DFT results

- V₄Bi₆SrO₂₀ [P1̄, triclinic]: r2SCAN shifted to the HSE06 gap refractive index at long wavelengths 2.21, electronic permittivity 4.88, refractive index at 589 nm 2.29, birefringence at long wavelengths 0.064, birefringence at 589 nm 0.076, Abbe number 21